With DFT (PBE), we obtain for a (112̄0) slab of Zn₄SSe₂Te (P3m1, no. 156) (10.2 Å thick film) a calculated bandgap energy of 1.58 eV.
Calculations on the (001) surface of SrPtSi (P213) (6.5 Å film) with DFT (PBE) yield a DOS within ~0.2 eV of EF of 0.449 states/eV per atom.
With DFT (PBEsol), we obtain for Y₃In₂Al₂GaN₈ (Cm, no. 8) a mass per unit volume of 6.380 g/cm^3, a mean nearest-neighbour (NN) spacing of 2.174 Å, an a of 21.09 Å, a cell parameter along the b axis of 3.214 Å, a c-axis length of 5.656 Å and an interaxial angle β in the conventional cell of 96.27 °.
With DFT (PBE), we obtain for Ni₂GeSi (P2₁/m, no. 11) an average volume per atom of 13.0 Å³ per atom.
With PBEsol+D3, we obtain for the neutral Cl vacancy (V(Cl)) (21-fold site) in Ba₂BiSbO₄Cl₂ (Amm2, no. 38) (30-atom supercell, elemental reference states) (remark: doubtful: it includes the strain energy of another functional's geometry) an E_form of 5.05 eV.
Calculations on Na₃LiCl₄ (P4̄3m, no. 215) with DFT (PBE) yield a mean clamped-ion dielectric constant of 2.162, a static refractive index n(0) averaged over directions of 1.470 and a birefringence Δn (ne − no) of 0.000.
With TPSS, we obtain for the neutral Cu vacancy (V(Cu)) in RhCuAl₄ (I422, no. 97) (24-atom supercell, elemental reference states) (remark: doubtful: it includes the strain energy of another functional's geometry) an E_form of 1.28 eV.
Calculations on a neutral V vacancy in corundum V2O3 (R-3c) (40-atom cell) with DFT (PBEsol) yield an average outward displacement of the defect's nearest neighbors of 0.104 Å and a maximum atomic displacement in the host lattice of 0.134 Å.
Calculations on V₃B₂ (P4/mbm, no. 127) with DFT-LDA yield a DOS within ~0.2 eV of EF of 0.368 states/eV per atom.
With DFT (PBE), we obtain for the neutral N vacancy (V(N)) (site 2 of 3) in W₄MoN₅ (P6̄m2, no. 187) (40-atom supercell, elemental reference states) an E_form of -0.58 eV.
Measurements on undoped MgSiO3 (enstatite, Pbca) find a band gap of 8.8 eV (300 K, normal-incidence specular reflectance). With HSE06@PBE, we obtain for a neutral O vacancy (next to 1 Si) in MgSiO3 (C2/m) (30-atom cell) a calculated width of the largest electronic gap close to EF of 4.339 eV and a calculated occupied-unoccupied gap of 4.339 eV.
Calculations on the (001) surface of Na3SbS4 (I-43m) (14.2 Å film) with DFT-LDA yield an ionization potential of 6.07 eV.
With rSCAN, we obtain for the neutral La vacancy (V(La)) in LaPd₅ (P6/mmm, no. 191) (36-atom cell, Pd-rich growth conditions) (remark: doubtful: it includes the strain energy of another functional's geometry) an E_form of 2.61 eV.
With PW91, we obtain for Mo substituting for V in Ti3V2Si3 (P63/mcm) (1 in 8) a DOS within ~0.4 eV of EF of 0.675 states/eV per atom.
With DFT (PBE), we obtain for a (100) slab of FeCoPd (I4mm, no. 107) (7.2 Å thick film) a DOS within ~0.2 eV of EF of 0.868 states/eV per atom, a spin polarization around the Fermi energy of -65.46 % and a largest single-site spin moment (m_max) of 3.005 μB.
With LAK, we obtain for a neutral S-on-P antisite in Au3PS3 (R3c) (28-atom cell) (remark: doubtful) a net spin magnetisation per cell of 0.333 μB and a largest single-site spin moment (m_max) of 0.112 μB.
When Y2O3 (cubic, Ia-3) is measured, the mean surface energy is 1.66 J/m² (surface enthalpy). Calculations on the (0001) surface of Y2O3 (R-3c) (12.5 Å film) with DFT (PBEsol) yield a surface energy σ of 1.52 J/m2.
With DFT (PBEsol), we obtain for a (112̄0) slab of GeSiCSn (R3m, no. 160) (7.4 Å thick film) a mean nearest-neighbour (NN) spacing of 2.048 Å, a film thickness measured between the outermost atomic centers of 6.745 Å and a shortest interatomic distance of 1.789 Å.
Calculations on the neutral Mo vacancy (V(Mo)) in Mo₃IrO₈ (R3̄, no. 148) (24 atoms per supercell) with DFT (PBE) yield an average outward displacement of the defect's nearest neighbors of 0.323 Å and a maximum atomic displacement in the host lattice of 0.360 Å.
With AM05, we obtain for a S atom occupying a B lattice site (S(B)) (site 1 of 2) in YSc₃B₈ (P6/mmm, no. 191) (1 in every 16 substituted) a DOS within ~0.4 eV of EF of 0.282 states/eV per atom.
Calculations on the neutral Ag vacancy (V(Ag)) in LiAgTa₂O₆ (R3, no. 146) (40 atoms per supercell) with DFT-LDA yield a net spin magnetisation per cell of 1 μB and a largest single-site spin moment (m_max) of 0.146 μB.
Calculations on Mg₃In₂SiO₈ (Cm, no. 8) with DFT (PBE) yield a mass per unit volume of 4.644 g/cm^3, a mean nearest-neighbour (NN) spacing of 1.923 Å, an a of 16.97 Å, a cell parameter along the b axis of 3.314 Å, a c-axis length of 5.866 Å and an interaxial angle β in the conventional cell of 96.31 °.
Calculations on a 2D sheet of PbSnO₂ (Imma, no. 74) (2-layer) with SCAN yield a conduction band minimum below the vacuum level of 2.83 eV.
With DFT (PBE), we obtain for a neutral P-on-Cd antisite (3-fold site) in KCd4P3 (R-3m) (under -3% of biaxial strain in the (0001) plane, 32-atom cell) (remark: doubtful: the moment doesn't fit the electron count, so bands are partly filled on this k-mesh) a net spin magnetisation per cell of 0.634 μB and a largest single-site spin moment (m_max) of 0.093 μB.
With PET-OMat-S (machine-learned potential), we obtain for VSiC2 (R3m) a formation energy from the elements of 0.07 eV atom⁻¹.
Calculations on a Zr atom occupying a Nb lattice site (Zr(Nb)) in A15 Nb₃Pt (1 in every 24 substituted) with DFT (PBEsol) yield an a of 5.139 Å, a mean dopant-site bond length (CN = 14) of 3.008 Å and a lattice volume change on a per-atom basis of 0.654 %.
Calculations on a (001) slab of fcc Zr (4.5 Å thick film) with DFT (PBE) yield a mean nearest-neighbour (NN) spacing of 3.023 Å, a film thickness measured between the outermost atomic centers of 2.003 Å and a shortest interatomic distance of 3.023 Å.
Calculations on a neutral N vacancy in HfNbCN (R3m) (28-atom cell, from the pure elements) with DFT (PBE) yield an E_form of 2.03 eV.
With DFT (r2SCAN), we obtain for GdErV₂O₈ (I4̄m2, no. 119) (remark: doubtful: it includes the strain energy of another functional's geometry) a formation energy from the elements of -3.18 eV atom⁻¹.
Calculations on As substituting for Ge (site 1 of 2) in Si3Ge2Sn (P3m1) (12.5% As) with DFT (PBEsol) yield an a of 4.050 Å, a c-axis length of 9.778 Å, a mean dopant-site bond length (CN = 4) of 2.497 Å and a lattice volume change on a per-atom basis of 0.104 %.
With r2SCAN+SOC, we obtain for a (110) slab of LaAg₂ (Imma, no. 74) (6.0 Å thick film) a DOS within ~0.2 eV of EF of 0.902 states/eV per atom.
Calculations on SnC₃O₈ (C2, no. 5) with PBE0 yield a calculated width of the largest electronic gap close to EF of 5.566 eV and a calculated occupied-unoccupied gap of 5.566 eV.